Calculated properties

crystal & symmetry & theory & mean atomic volume [Å³ per atom] \\
\hline
Pb3I4Br2 & R-3m, no. 166 & r2SCAN+rVV10 & 40 \\